Computed values

MACE-MPA-0 (machine-learned potential) predicts that neutral Mo<sub>Nb</sub> in cubic NbVMo<sub>2</sub> (space group Fm-3m) (32-atom supercell, elemental reference states) has a defect formation enthalpy ΔH<sub>f</sub> of 0.0 eV.
DFT (r2SCAN) predicts that neutral V<sub>Rh</sub> (4-fold site) in tetragonal Sr<sub>2</sub>Rh<sub>3</sub>AgSb<sub>4</sub> (space group P-4m2) (30-atom supercell, elemental reference states) has a defect formation enthalpy ΔH<sub>f</sub> of 0.3 eV.